Computed values

According to MACE-MPA-0+D3(BJ) (machine-learned potential), monoclinic Ba2BiSb3Se8 [Cm, no. 8] has a lowest zone-center optical phonon frequency (negative if imaginary) of -63.21 1/cm.